First-principles data

hydroxylated (001) surface of monoclinic HfO<sub>2</sub> with 7.6 bridging OH groups per nm², band of the Hf-O stretch of OH bonded to three Hf (one mode per cell) at the reacting site after the step O-H* + HfCl4 → O-HfCl3* + HCl, slab model with a cell area of 1.1 nm²
functional: DFT-PBEsol
remark: such values missed their lab check in r2SCAN+rVV10; the product may have lower forms; less sure, as it couples to atoms that were held
harmonic frequency ω: 477 1/cm

hydroxylated hexagonal La2O3(0001), with 10.0 OH per nm², band of the bend of OH bonded to three La (mixed with the bend of OH bonded to Hf and two La; the 3rd highest in wavenumber of 3 such; 6 modes per cell) at the reacting site after the step O-H* + HfCl4 → O-HfCl3* + HCl, 1.2 nm² cell
functional: rev-vdW-DF2
remark: such values missed their lab check in r2SCAN+rVV10; one of several forms of this termination; the product may have lower forms; less sure, as it couples to atoms that were held
harmonic vibrational frequency (intensity-weighted average): 497 1/cm

hydroxylated α-Al<sub>2</sub>O<sub>3</sub>(0001) surface with 15.3 bridging OH groups per nm², band of the bend of OH bonded to two Al (mixed with the bend of OH bonded to two Al and Hf; the 2nd highest in wavenumber of 3 such; 5 modes per cell) at the reacting site before the step O-H* + (O)2HfCl2* → (O)3HfCl* + HCl (earlier: HfCl4 binds at O-H and loses Cl as HCl, then the grafted group loses Cl as HCl to another O-H), slab model with a cell area of 1.4 nm²
functional: r²SCAN+rVV10
remark: such values missed their lab check in r2SCAN+rVV10
harmonic vibrational frequency (intensity-weighted average): 909 1/cm
harmonic frequency with H replaced by D: 692 1/cm

hydroxylated α-cristobalite SiO<sub>2</sub>(101) (single silanols, 4.9 OH/nm²), loss peak (mostly the symmetric C-H stretch of CH3 bonded to Si) in the infrared difference spectrum (after less before, reacting groups only, field normal to the surface, 20 cm-1 line width) of the step O-SiMe3* + BCl3 → O-BCl2* + SiMe3Cl (earlier: SiMe3(NMe2) binds at O-H and loses NMe2 as HNMe2), slab model with a cell area of 1.6 nm²
functional: r²SCAN+rVV10
remark: such values missed their lab check in r2SCAN+rVV10; the product may have lower forms
harmonic frequency ω: 3010 1/cm

Ir(111) (clean), band of the scissor of CH2 bonded to two C (2 modes per cell) at the reacting site after the step Ru(EtCp)2 → C14H17Ru* + H* (Ru(EtCp)2 dissociates at a C-H bond of an ethyl's CH3), slab model with a cell area of 1.0 nm²
functional: DFT-PBEsol
remark: such values missed their lab check in r2SCAN+rVV10; the product may have lower forms
harmonic vibrational frequency (intensity-weighted average): 1377 1/cm

bare Mo(110), gain peak (mostly the C-O stretch of CO bonded to W; the higher in wavenumber of 2 such) in the infrared difference spectrum (after less before, reacting groups only, field normal to the surface, 20 cm-1 line width) of the step W(CO)6 → W(CO)5* + CO*, 1.1 nm² cell
functional: r²SCAN+rVV10
remark: such values missed their lab check in r2SCAN+rVV10; the product may have lower forms
harmonic frequency ω: 2093 1/cm

β-Si3N4(0001) with 6.0 NH2 and 6.0 NH per nm², band of the C-O stretch of CO bonded to Ru (the lower in wavenumber of 2 such; one mode per cell) at the reacting site after the step Ru(chd)(CO)3 → Ru(chd)(CO)2* + CO (chd = 1,3-cyclohexadiene), 1.5 nm² cell
functional: rev-vdW-DF2
remark: such values missed their lab check in r2SCAN+rVV10; the product may have lower forms
harmonic frequency ω: 1888 1/cm

H-passivated Si(100)-2×1 surface made up of H–Si–Si–H dimers, band of the bend of CH bonded to two C (the 3rd highest in wavenumber of 9 such; 2 modes per cell) at the reacting site after the step Si-H* + SiPh(OMe)3 → Si-SiPh(OMe)2* + MeOH, slab model with a cell area of 1.2 nm²
functional: rev-vdW-DF2
remark: the product may have lower forms
harmonic vibrational frequency (intensity-weighted average): 1161 1/cm